Computed values

When a Zn atom (bonded to 5 O at 1.90 to 2.36 Å) in reduced-density amorphous InGaZnO4 (ρ = 5.53 g cm⁻³) (quenched sample no. 5, free of defects) is calculated with HSE06 on r²SCAN geometries (remark: such values missed their lab check; a learned potential made the glass), the electric quadrupole interaction constant C_Q(⁶⁷Zn) is 19.8 MHz.